First-principles data

Ba2InHfO6 [Fm-3m, #225] | DFT (r2SCAN) | real part of the dielectric function at 633 nm 2.0 | imaginary part of the dielectric function at 633 nm 0.20
MnRhS4 [P21/c, #14] | DFT (r2SCAN) | real part of the dielectric function at 633 nm 9.9 | imaginary part of the dielectric function at 633 nm 20
Y2AuGa7 [P4mm, #99] | DFT (r2SCAN) | real part of the dielectric function at 633 nm -8.3 | imaginary part of the dielectric function at 633 nm 31
PdAu2Bi [P4/mmm, #123] | DFT (r2SCAN) | real part of the dielectric function at 633 nm -6.6 | imaginary part of the dielectric function at 633 nm 22
TiTa2Au [P4mm, #99] | DFT (r2SCAN) | real part of the dielectric function at 633 nm -2.1 | imaginary part of the dielectric function at 633 nm 19
Sc2RhPtAl4 [Amm2, #38] | DFT (r2SCAN) | real part of the dielectric function at 633 nm -2.9 | imaginary part of the dielectric function at 633 nm 17
IrCuSn4 [I41/amd, #141] | DFT (r2SCAN) | real part of the dielectric function at 633 nm -6.8 | imaginary part of the dielectric function at 633 nm 33
RbLi2Au2Sb2 [R-3m, #166] | r2SCAN+rVV10 | real part of the dielectric function at 633 nm -0.11 | imaginary part of the dielectric function at 633 nm 8.6
CaLa3Zn2 [P4/mmm, #123] | DFT (r2SCAN) | real part of the dielectric function at 633 nm -9.0 | imaginary part of the dielectric function at 633 nm 16
NbRuGa [P-62m] | DFT (r2SCAN) | real part of the dielectric function at 633 nm 16 | imaginary part of the dielectric function at 633 nm 39
La6As3TeS2 [C2/m, #12] | r2SCAN+rVV10 | real part of the dielectric function at 633 nm 6.0 | imaginary part of the dielectric function at 633 nm 1.4
Sr2In7Ga [P-4m2, #115] | DFT (r2SCAN) | real part of the dielectric function at 633 nm -0.12 | imaginary part of the dielectric function at 633 nm 26
W2RhB2 [Immm, #71] | DFT (r2SCAN) | real part of the dielectric function at 633 nm 3.2 | imaginary part of the dielectric function at 633 nm 33
Mg2Pt9Ge [P4/mmm, #123] | DFT (r2SCAN) | real part of the dielectric function at 633 nm 3.0 | imaginary part of the dielectric function at 633 nm 36
CeNiSnH [Pnma, #62] | DFT (r2SCAN) | real part of the dielectric function at 633 nm 3.1 | imaginary part of the dielectric function at 633 nm 17
Y3GeSe2 [P-3m1] | DFT (r2SCAN) | real part of the dielectric function at 633 nm 5.4 | imaginary part of the dielectric function at 633 nm 8.7